Computed values

crystal; symmetry; theory; result
Mn2TlAsSe; #107; DFT (r2SCAN); electron effective mass m* 1.71 m_e
Cs2Cd(SeO3)2; #166; DFT (r2SCAN); net spin moment 0.0 Bohr magnetons per atom
CuScTe2 (copper scandium telluride); #156; a calculation of effective masses (r2SCAN on HSE06's structure, without spin-orbit coupling); "average effective mass of holes 0.402 m_e; conduction-band density of states effective mass 2.078 m_e; lightest principal electron mass 0.66 m_e; m*e along the heaviest axis 0.91 m_e; energy of the next band above the CBM at the same k-point, relative to the CBM 1.17 eV; m*_DOS,h 0.987 m_e"
Na3AcI6 (sodium actinium iodide); #5; the Bethe-Salpeter equation (on r2SCAN's bands); "BSE binding energy of the lowest singlet exciton 0.949 eV; E(first bright exciton) − E(S1) 74 meV; total oscillator strength density of the lowest-lying bright exciton 0.14 per nm³; oscillator strength of the first bright exciton along its strongest polarization direction 0.4 per nm³; singlet–triplet energy gap ΔEST 195.9 meV"
Zr2Cu; I4/mmm; DFT (r2SCAN); "volumetric mass density 7.05 g cm⁻³; E_hull (compound itself excluded from the hull) -25 meV per atom; E_coh per atom 5.22 eV/atom; density of states at the Fermi level 0.53 per eV per atom"
Ba2ZnI2Cl4; #42; r2SCAN+rVV10; "volumetric mass density 4.25 g cm⁻³; E_hull (compound itself excluded from the hull) 178 meV per atom; E_coh per atom 3.65 eV/atom"
rubidium hexafluoroplumbate(IV) (Rb2PbF6); #164; r2SCAN+rVV10; "volumetric mass density 5.39 g cm⁻³; E_hull (compound itself excluded from the hull) -58 meV per atom; E_coh per atom 3.80 eV/atom"
Na3La3Sn2Se8 (sodium lanthanum tin selenide); #160; DFT (r2SCAN); "lightest principal electron mass 0.32 m_e; m*e along the heaviest axis 0.40 m_e; conduction-band density of states effective mass 0.34 m_e; energy of the next band above the CBM at the same k-point, relative to the CBM 0.17 eV; minimum energy separation to the next conduction band for states near the CBM 0.13 eV; energy of the lowest opposite-spin conduction state above the conduction band minimum 0.00 eV"